Calculated properties

rev-vdW-DF2 run on MoW3S5Te2Se (Pm) finished: energy of mixing from W3MoS5Se3 and W3MoS5Te3 in the Pm structure = 5.259 meV/atom